* Cd1 Cr1 F6 Li1 (space group P3̄1c): PBE+U formation energy -2.93 eV atom⁻¹
* A15 Mo₃Sn (space group Pm3̄n): r2SCAN meta-GGA density ρ 10.18 g cm⁻³, mean nearest-neighbour (NN) spacing 2.625 Å, lattice parameter a 5.099 Å, average nearest-neighbor distance at the 14-coordinate Mo site 2.963 Å [experimental value: a = 5.094 Å (A15)]
* Cd7 S3 Se2 Te2 (space group Imm2), -0.5% biaxial strain in the (010) plane: DFT (PBE) directional harmonic mean hole mass ⟨1/mh*⟩⁻¹ 0.157 m₀, strain energy 0.469 meV per atom, average in-plane normal stress (+ tensile, − compressive) -0.359 GPa
* marcasite iron disulphide (space group Pnnm), +1.6% uniaxial strain along [001], other dimensions held: PBE0 calculated min. direct gap 3.355 eV
* ScLaBiFeO6 (space group R3), +2.4% biaxial strain in the (0001) plane, other dimensions held: SevenNet-l3i5+D3(BJ) (machine-learned potential) strain energy 15.12 meV per atom, average in-plane normal stress (+ tensile, − compressive) 7.784 GPa
* S (sulphur) (space group P3₁21): DFT (PBE) bulk modulus 15 GPa [experimental value: S (Fddd): bulk modulus = 7.8 GPa (298 K)]
* Ba2 Bi1 O6 Ta1 (space group P4/mmm): SevenNet-0 (machine-learned potential) formation energy -2.44 eV atom⁻¹
* Al3 Ru2 W3 (space group Pmm2), on the lattice of Ti3Ru2Al3: DFT (PBE) mean density of states in a window of roughly ±0.2 eV centred on EF 0.481 states/eV per atom
* As2 O6 Sr1 (space group P3̄1m): vdW-DF bulk modulus 100 GPa
* Ge1 O2 Zn1 (space group C2/m), at 3 GPa: rev-vdW-DF2 volume per atom 11.6 Å3/atom
* ordered Cd₀.₅Zn₀.₅S₀.₅Se₀.₅ (space group P3m1), -2% biaxial strain in the (0001) plane: Stillinger-Weber (force field) strain energy 7.987 meV per atom, average in-plane normal stress (+ tensile, − compressive) -2.728 GPa
* wurtzite boron nitride, +3% uniaxial strain along [0001], other dimensions held: PBEsol+D3(BJ) lowest zone-centre optic mode frequency (negative when imaginary) 464.7 1/cm, average ε∞ 4.689 [experimental value: unstrained BN (cubic): electronic permittivity = 4.5 (polycrystal, 298 K, hot-pressed compact of crystallites, infrared reflectivity oscillator analysis)]